Simulation summary

An O atom (bonded to 2 In and 1 Ga at 1.85 to 2.16 Å) in low-density non-crystalline InGaZnO4 (mass density 4.75 g/cm³) (melt-quench model no. 7, without defects) was studied in LAK on r2SCAN geometries (remark: such values missed their lab check; a learned potential made the glass), where its ¹⁷O NMR quadrupolar coupling parameter C_Q equals 4.95 MHz.